DFT results

GaN, Pt(Ga) center, charge +1, spin 1, about Cs symmetry, nucleus: Ga with 4 N at 1.94 to 1.95 Å, 3.28 Å from the atom with the most spin, mean of 2 alike / PBEsol on HSE06 geometries (remark: the ground state is unsure) / ⁶⁹Ga quadrupole coupling constant 5.79 MHz / net spin within the atom's Voronoi cell 0.010 electrons
β-Ga2O3 (C2/m), C(O)-Li(i), charge 0, spin 1/2, on the O site with 4 Ga at a mean 2.01 Å, about C1 symmetry, nucleus: Ga with 5 O at 1.92 to 2.12 Å and 1 C at 2.23 Å, 2.23 Å from the atom with the most spin / PBEsol on HSE06 geometries (remark: this charge is never the stable one) / ⁶⁹Ga quadrupole coupling constant -10.5 MHz / net spin within the atom's Voronoi cell 0.070 electrons
monoclinic ZnGaInO4 (P2/m), Li(Zn)-Li(Zn), Ga and Zn ordered in rows, charge -1, spin 1/2, about Cs symmetry, nucleus: Ga with 4 O at 1.84 to 1.86 Å, 2.64 Å from the atom with the most spin / DD-PBE0 on HSE06 geometries / ⁶⁹Ga quadrupole coupling constant -12.0 MHz / net spin within the atom's Voronoi cell -0.003 electrons